{"compound": "Ti2MnIn", "space_group": "P4/mmm", "system": "(110) surface plane, 6.4 Å film", "method": "HSE06 hybrid DFT", "work function φ [eV]": 4.7}
{"compound": "WMnNi2", "space_group": "I4/mmm", "system": "(100) surface plane, 7.1 Å film", "method": "HSE06 hybrid DFT", "remark": "doubtful", "work function φ [eV]": 4.3}
{"compound": "Sc6SbSe5", "space_group": "C2/m", "system": "(010) surface plane, 17.4 Å film", "method": "GGA-PBEsol", "work function φ [eV]": 3.2}
{"compound": "Y4PdZn2Al", "space_group": "R-3m", "system": "(10-10) surface, 4.3 Å film", "method": "DFT-LDA", "work function φ [eV]": 2.6}
{"compound": "Au3InGaSb", "space_group": "P2_1/m", "system": "(100) surface plane, 7.7 Å film", "method": "HSEsol", "remark": "doubtful: the k-mesh, or the interpolation on it, may be too coarse", "work function φ [eV]": 4.4}
{"compound": "DySI", "space_group": "Pmmn", "system": "sheet, 1 layer", "method": "rVV10", "remark": "not the ground state", "work function φ [eV]": 6.1}
{"compound": "Cu3Ge", "space_group": "P6_3/mmc", "system": "(10-10) surface plane, 13.6 Å film", "method": "HSE06 hybrid DFT", "work function φ [eV]": 4.6, "experiment": "Cu3Ge (ε1, orthorhombic, Pmmn): work function 4.47 eV (film, epitaxial on c-plane sapphire, average, calibrated against HOPG, KPFM)"}
{"compound": "Ni8SnAs2", "space_group": "P-1", "system": "(001) surface plane, 6.0 Å film", "method": "HSE12s", "work function φ [eV]": 4.9}
{"compound": "PdCu3", "space_group": "I4/mmm", "system": "(100) surface plane, 9.2 Å film", "method": "HISS+SOC", "remark": "doubtful: the k-mesh, or the interpolation on it, may be too coarse", "work function φ [eV]": 4.6}
{"compound": "Ni2Si", "space_group": "P4/nmm", "system": "(100) surface plane, 11.9 Å film", "method": "MS1", "work function φ [eV]": 4.7, "experiment": "Ni2Si (Pnma): work function 4.94 eV"}
{"compound": "Pd6AuZn2", "system": "(010) film, about 11 Å thick ({001} on the underlying tetragonal axes)", "method": "HSE06 hybrid DFT", "work function φ [eV]": 4.9}
{"compound": "CeAu4Zn2", "space_group": "I4/mmm", "system": "(100) surface plane, 6.9 Å film", "method": "mBEEF", "work function φ [eV]": 4.6}
{"compound": "SrPtIn", "space_group": "P-62m", "system": "(10-10) surface plane, 19.7 Å film", "method": "r2SCAN meta-GGA", "work function φ [eV]": 2.5}
{"compound": "CoGaGe", "system": "(110) film, about 10 Å thick (on the ordered crystal's own axes), with Fe for the outermost Co", "method": "AM05", "work function φ [eV]": 4.4}
{"compound": "Au4CuGa", "space_group": "Cmmm", "system": "(010) surface, 16.3 Å film", "method": "vdW-DF-C09", "work function φ [eV]": 4.9}
{"compound": "Nb2Te3", "space_group": "C2/m", "system": "(100) surface, 6.2 Å film", "method": "HSE06 hybrid DFT", "work function φ [eV]": 4.7}
{"compound": "Pt3Pd2Zn4", "space_group": "P-3m1", "system": "(10-10) surface, 11.1 Å film", "method": "GGA-PBEsol", "work function φ [eV]": 4.9}
{"compound": "Ir5Rh4", "space_group": "I4/mmm", "system": "(001) surface plane, 5.7 Å film", "method": "vdW-DF", "work function φ [eV]": 5.0}
{"compound": "La3In2", "space_group": "Immm", "system": "(010) surface plane, 11.1 Å film", "method": "HSE06 hybrid DFT", "work function φ [eV]": 4.1}
{"compound": "NbRhAs2", "space_group": "Pnma", "system": "(001) surface plane, 12.7 Å film", "method": "r2SCAN meta-GGA", "work function φ [eV]": 4.6}
{"compound": "Ca2YGa6", "system": "(10-10) film, about 13 Å thick ({11-20} on the underlying hexagonal axes)", "method": "DFT-LDA", "work function φ [eV]": 4.2}
{"compound": "TaRh", "space_group": "Pmma", "system": "(100) surface plane, 13.6 Å film", "method": "GGA-PBEsol", "work function φ [eV]": 4.5}
{"compound": "MgFeIr2", "space_group": "Fm-3m", "system": "(110) surface plane, 8.5 Å film", "method": "MVS", "remark": "doubtful", "work function φ [eV]": 4.4}
{"compound": "HfTi3Bi2P2", "space_group": "P3m1", "system": "(11-20) surface plane, 5.5 Å film", "method": "BEEF-vdW", "work function φ [eV]": 4.4}
{"compound": "Mg2Pt4Pd2B", "system": "(101) film, about 9 Å thick ({111} on the underlying cubic axes), with Hg for the outermost Mg", "method": "GGA-PBEsol", "work function φ [eV]": 5.2}
{"compound": "Zr2BTe", "space_group": "P6_3/mmc", "system": "(11-20) surface plane, 3.6 Å film", "method": "GGA-PBEsol", "work function φ [eV]": 4.4}
{"compound": "Ni4Zn3Ge", "space_group": "I4/mmm", "system": "(100) surface plane, 9.6 Å film", "method": "r2SCAN meta-GGA", "work function φ [eV]": 4.7}
{"compound": "AgIn", "system": "(100) film, about 13 Å thick (on the ordered crystal's own axes)", "method": "HSE12s", "work function φ [eV]": 4.0}
{"compound": "2H-MoSSe", "space_group": "P6_3mc", "system": "sheet, 4 layers", "method": "DFT-LDA", "remark": "doubtful", "work function φ [eV]": 6.1}
{"compound": "PtPd3", "space_group": "P-6m2", "system": "(11-20) surface, 4.1 Å film", "method": "HSE06 hybrid DFT", "work function φ [eV]": 4.6}
{"compound": "MgScNi", "system": "(001) film, about 8 Å thick (on the ordered crystal's own axes)", "method": "DFT-LDA", "work function φ [eV]": 3.8}
{"compound": "NbPd8", "space_group": "I4/mmm", "system": "(100) surface, 12.4 Å film", "method": "r2SCAN meta-GGA", "work function φ [eV]": 4.7}